{"formula": "amorphous SiO2 with 4.1 OH per nm²", "case": "HfI4 adsorbed on a full inhibitor layer of acetic acid (bound by AcOH + OH* → C2H3O2* + H2O; 3.4 per nm²), 1.45 nm² cell", "xc": "transition-state theory on ωB97M-V//r2SCAN+rVV10", "remark": "not checked against measurements; one patch of a glass that a learned potential made; the slab has a lower form; with estimated vibrations", "Arrhenius E_a for molecular desorption at 250 °C [eV]": 1.65, "log10(k_des/s⁻¹) for molecular desorption at 150 °C": -2.0, "log10(k_des/s⁻¹) for molecular desorption at 250 °C": 1.8, "log10(k_des/s⁻¹) for molecular desorption at 350 °C": 4.3}